- Mo₃₆Si₂₄O₄₀ in the amorphous state, melt-and-quench method: PBEsol (remark: its elements have begun to separate, so it may depend on the cell's size; a learned potential made the glass) minimum Si–Si interatomic distance 2.33 angstrom, shortest Si–Mo distance 2.35 angstrom, shortest Si–O distance 1.57 angstrom, minimum Mo–Mo interatomic distance 2.27 angstrom, shortest Mo–O distance 1.92 angstrom, minimum O–O interatomic distance 2.31 angstrom
- Ti₃₆Si₂₄O₄₀ in the amorphous state, melt-and-quench method: PBEsol (remark: its elements have begun to separate, so it may depend on the cell's size; a learned potential made the glass) minimum Si–Si interatomic distance 2.30 angstrom, shortest Si–Ti distance 2.42 angstrom, shortest Si–O distance 1.61 angstrom, minimum Ti–Ti interatomic distance 2.66 angstrom, shortest Ti–O distance 1.78 angstrom, minimum O–O interatomic distance 2.33 angstrom
- Ti₆₀Si₁₅O₂₅ in the amorphous state, melt-and-quench method: PBEsol (remark: a learned potential made the glass) minimum Si–Si interatomic distance 2.33 angstrom, shortest Si–O distance 2.66 angstrom, shortest Si–Ti distance 2.40 angstrom, minimum O–O interatomic distance 2.35 angstrom, shortest O–Ti distance 1.87 angstrom, minimum Ti–Ti interatomic distance 2.50 angstrom